Calculated properties

NbAg3 [P4/nmm] was studied in r2SCAN-L, where its heat of formation equals 0.17 eV atom⁻¹. B2 AlIr (biaxially strained by +2.25% in the (110) plane) was studied in WC, where its DOS within ~0.2 eV of E_F equals 0.326 states/eV per atom, its mean Fermi velocity ⟨v_F⟩ equals 3.558 10⁵ m/s, its strain energy E_s equals 16.43 meV atom⁻¹ and its mean in-plane stress (negative in compression) equals 8.301 GPa. Y3LuCo4C4 [I-42m] was studied in PBEsol, where its heat of formation equals -0.36 eV atom⁻¹. Within rev-vdW-DF2, PoTe3Cl4 [Cm, No. 8] (remark: doubtful: it includes the strain energy of another functional's geometry) is found to have a ΔE_mix vs. C2/m PoCl and C2/m TeCl of 0.897 meV atom⁻¹. Within r2SCAN, ZnPSe [Pmn21] (on the lattice of CoPSe) is found to have a DOS within ~0.2 eV of E_F of 0.309 states/eV per atom, an unscreened plasma energy averaged over polarisation directions of 5.940 eV and a directionally averaged resistivity–mean free path product of 11.74 10⁻¹⁶ Ω m². Zn3Au2Y [P6/mmm, No. 191] (cell parameters taken from YNi2Zn3) was studied in r2SCAN+rVV10, where its DOS within ~0.2 eV of E_F equals 0.374 states/eV per atom. Pb2Zn2S3Te [Pm] was studied in r2SCAN (remark: without LO-TO splitting), where its highest phonon wavenumber at q = 0 (without LO–TO splitting) equals 331 cm⁻¹. Within PBEsol, Hf4PtPd [P4/mmm] is found to have a volume per atom of 18.8 Å³/atom. GaInLi2O4 [I-4, No. 82] was studied in DD-r2SCANH, where its calculated lowest direct band-gap energy E_dir equals 5.368 eV. GaNaAs [C2/m, No. 12] was studied in PBEsol, where its volume per atom equals 23.0 Å³/atom. TiHf2B6 [P6/mmm] (on the lattice of ScHf2B6) was studied in PBEsol, where its ρ_ph(300 K) in the ab plane equals 6.272 μΩ·cm, its c-axis ρ_e-ph at 300 K equals 7.752 μΩ·cm, its λ_e-ph equals 0.124 and its 300 K electron mean free path equals 36.28 nm. Au2FeMn3C2 [Pm, No. 6] was studied in PBEsol, where its DOS within ~0.4 eV of E_F equals 0.659 states/eV per atom, its spin polarization P close to the Fermi level equals -20.05 %, its G_H equals 78.26 GPa, its Young's modulus E in the Hill approximation equals 206.0 GPa, its maximum zone-centre phonon frequency ω_max of the modelled cell equals 679.5 cm⁻¹ and its highest spin moment of any atom equals 2.297 μB. Within HSE06, AgCuIn [I4mm] (-4.5% biaxial strain in the (100) plane, other dimensions held) is found to have a calculated band gap of 0.00 eV. Within r2SCAN, alpha′-Ag3In [Pm-3m] (-0.5% uniaxial strain along [111]) (remark: doubtful: the k-mesh, or the interpolation on it, may be too coarse; without LO-TO splitting) is found to have a highest phonon wavenumber at q = 0 (without LO–TO splitting) of 148 cm⁻¹. RhMoTa2 [P4/mmm, No. 123] was studied in PET-OMat-S (machine-learned potential), where its stiffness matrix element C44 equals 75.74 GPa, its Poisson's ratio ν_H in the Hill approximation equals 0.341, its polycrystalline longitudinal elastic wave velocity v_l equals 4.839 km s⁻¹, its S-wave velocity of the polycrystalline material equals 2.378 km s⁻¹ and its Θ_D (elastic) equals 312.1 K. Mo2TiCN2 [Cm, No. 8] was studied in PBEsol, where its incompressibility equals 349 GPa. Within r2SCAN+rVV10, Pb2TeSe6 [C2/m] is found to have a heat of formation of -0.17 eV atom⁻¹. Hg2STe [I-42d, No. 122] was studied in PBEsol, where its incompressibility equals 50 GPa. Within PBEsol+D3(BJ), CuAu-ordered GaInP2 (remark: doubtful: it includes the strain energy of another functional's geometry) is found to have a ΔE_mix vs. F-43m InP and F-43m GaP of 17.44 meV atom⁻¹. PbCa2Br6 [C2/m, No. 12] (biaxially strained by -1.2% in the (001) plane) was studied in r2SCAN+D3(BJ), where its strain energy E_s equals 0.924 meV atom⁻¹ and its mean in-plane stress (negative in compression) equals -0.370 GPa. Within PET-MAD-S 1.6+D3(BJ) (machine-learned potential), Sr4Cl3FAt4 [I-42m, No. 121] is found to have a wavenumber of the lowest-lying optical phonon at the Brillouin zone centre (negative if imaginary) of 34.06 cm⁻¹. Within PBEsol, NiLa2O2 [I4/mmm, No. 139] (cell parameters taken from La2NiN2) is found to have a DOS within ~0.2 eV of E_F of 0.501 states/eV per atom. EuMg2As2 [P-3m1, No. 164] was studied in PET-OMat-S (machine-learned potential) (remark: without LO-TO splitting), where its highest phonon wavenumber at q = 0 (without LO–TO splitting) equals 262 cm⁻¹. Within HSE06, hexagonal cadmium telluride (+1% uniaxial deformation along [0001]) is found to have a wavenumber of the lowest-lying optical phonon at the Brillouin zone centre (negative if imaginary) of 31.05 cm⁻¹.